Computed values

Compound, Space group, Functional, Computed band gap [eV]
Mg1 O6 Zn5, P3m1, hybrid DFT (HSE06), 2.8